NbMoCN (P3m1), O substituting for C, 25% O; WC; average DOS within approximately ±0.4 eV of the Fermi level: 0.417 states/eV per atom
WMo2Ni2 (C2/m), (100) surface, 11.9 Å film; PBE; WF: 4.2 eV
trigonal Te, I_{Te}, 1 in every 27 substituted; r2SCAN+D3(BJ) (remark: doubtful: it includes the strain energy of another functional's geometry); ΔE_sub: 0.2 eV
(010)-oriented PdHfSi surface (#62), 5.8-Å-thick slab; PBE; mean distance to the closest neighbouring atom: 2.548 Å; vertical distance between the film's topmost and bottommost nuclei: 4.083 Å; shortest interatomic distance d_min: 2.386 Å
CuNi3 (#12); PBEsol; net magnetic moment μ: 0.4 μB/atom
WMoNa4O8 (#216); optB88-vdW; calculated band-gap energy: 4.2 eV
(010)-oriented Ti4CN3 surface (#12), 6.0-Å-thick slab; r2SCAN; average DOS within approximately ±0.2 eV of the Fermi level: 0.498 states/eV per atom
Pt8GeSi3 (Pm); PET-OMat-S (machine-learned potential); cell volume per atom: 15 Å^3/atom
HfZrAl6 (Cmcm); r2SCAN; average DOS within approximately ±0.4 eV of the Fermi level: 0.272 states/eV per atom; formation energy referenced to the Fmmm phases of ZrAl3 and HfAl3: 0.320 meV atom⁻¹
Ge3Si3N8 (#5), Ga_{Si} (site 2 of 2), 1 in every 6 substituted; PBE; total spin magnetic moment of the cell: 1 μB; largest local magnetic moment (spin contribution): 0.072 μB
PbSnSe2 (#123); PET-OMAD-S (machine-learned potential); formation energy referenced to the Fm-3m phases of PbSe and SnSe: 4.163 meV atom⁻¹
GeBi2Te4, neutral Ge-on-Te antisite (next to 6 Bi) in a sheet, under +3% of biaxial strain in its plane, 28-atom cell, from the pure elements; PBE; energy of formation: 2.0 eV
(110)-oriented cubic InP surface (#216), 6.2-Å-thick slab; Vashishta (force field); γ_surf: 0.6 J m-2 [observed: surface energy = 0.86 J/m² (single crystal, (110) face, indentation bend fracture)]
(0001)-oriented SiSn surface (#187), 13.9 Å slab, dangling bonds saturated with H; r2SCAN; z_max − z_min of the non-H nuclei in the slab: 11.09 Å; shortest distance between non-H atoms: 2.368 Å
Si2GeSn (P3m1), neutral Si-on-Ge antisite, 36-atom cell; PBEsol; average outward breathing displacement of the defect's nearest neighbours: -0.041 Å; maximum atomic displacement in the host lattice: 0.045 Å
B4C2SeS, ultrathin sheet; PBE; highest Gamma-point phonon wavenumber of the calculated cell: 984.8 cm⁻¹
beta-Sn3N4 (P63/m), (0001) surface, 8.6 Å film; PBEsol; conduction band minimum below the vacuum level: 5.7 eV
α-GeSe (Pnma); GW (G0W0@PBE); calculated band-gap energy: 0.9 eV [observed: band gap = 1.16 eV (orthorhombic)]
InNiAg (#107); LDA; average DOS within approximately ±0.2 eV of the Fermi level: 0.466 states/eV per atom; ⟨v_F⟩: 6.916 10⁵ m/s
AlInCdO4 (#160); PBE; density: 5.939 g/cm³; mean distance to the closest neighbouring atom: 2.018 Å; mean separation ⟨d⟩ between cadmium and its 4 closest neighbors: 2.182 Å
Pt6GeSi2 (#174); LDA (remark: doubtful: it includes the strain energy of another functional's geometry); ΔE_f: -0.6 eV atom⁻¹
SnHfO4 (#13); PBE; ΔE_f: -2.5 eV atom⁻¹
TaTi3Si2Ge2 (Pmmm), neutral Ti vacancy (site 1 of 3), 32-atom cell; PBE; average DOS within approximately ±0.4 eV of the Fermi level: 0.633 states/eV per atom
(11-20)-oriented Ge3Si surface (#160), 7.9 Å slab, dangling bonds saturated with H; r2SCAN; surface energy referenced to the bulk and molecular H2: 0.288 J m-2